Computed values

crystal & system & functional & remark & reaction energy relative to isolated adsorbed species, without coadsorbate interactions [eV] \\
\hline
HCOOH* → HCOO* + H* on Mo(110) precovered with 1.8 CH2CHCHCH2/nm² & 1.12 nm² cell & rev-vdW-DF2 & not checked against measurements; the layer has a lower arrangement that the search missed & -1.45 \\